Within r2SCAN meta-GGA, a (1 0 0) slab of orthorhombic scandium indium nitride (Sc$_2$InN$_3$) (Pmmn) (9.6 Å film) is found to have an electron affinity of 3.65 eV. tetragonal strontium palladium silicide (SrPd$_4$Si$_2$) (P4$_2$/mnm) was studied in PET-OMAD-S (machine-learned potential), where its arithmetic mean of the Voigt and Reuss shear moduli equals 49.58 GPa, its Young's modulus (Voigt–Reuss–Hill average) equals 132.6 GPa, its c$_{11}$ equals 178.4 GPa, its c$_{12}$ equals 102.8 GPa, its c$_{13}$ equals 119.9 GPa and its c$_{33}$ equals 179.6 GPa. A (0 1 0) slab of orthorhombic barium calcium fluoride (Ba$_2$CaF$_6$) (Immm) (8.9 Å film) was studied in HISS, where its electron affinity equals 3.40 eV. Chromium on the tin site in tetragonal silver zinc tin sulfide (Ag$_2$ZnSnS$_4$) (I$\bar{4}$2m) (1 in 4) was studied in PBEsol+SOC, where its total magnetization of the cell equals 1.968 Bohr magnetons, its largest atomic spin magnetic moment equals 2.026 Bohr magnetons and its magnitude of the largest atomic orbital magnetic moment equals 0.054 Bohr magnetons. Within r2SCAN meta-GGA, silver on the palladium site in tetragonal sodium palladium hydride (Na$_2$PdH$_4$) (I4/mmm) (1 in 4) is found to have a calculated maximum bandgap in the neighbourhood of the Fermi energy of 1.798 eV and a calculated HOMO-LUMO energy gap ΔE$_{HL}$ of 0.000 eV. A (1 1 0) slab of cubic Sr-In-Sn compound Sr$_2$InSn (Fm$\bar{3}$m) (11.3 Å film) was studied in GGA-PBEsol, where its workfunction equals 2.95 eV. Within SG4, Se substituting for Te in CuZn2GaTe4 (I-42m) (1 in 20) (remark: doubtful: it includes the strain energy of another functional's geometry) is found to have a substitution energy E$_{sub}$ of -0.39 eV. In experiments on ZnMoO4 (P2/c), the band gap is 3.22 eV (wolframite). beta-ZnMoO$_4$ was studied in HSE06 hybrid DFT, where its calculated maximum bandgap in the neighbourhood of the Fermi energy equals 3.741 eV and its calculated HOMO-LUMO energy gap ΔE$_{HL}$ equals 3.741 eV.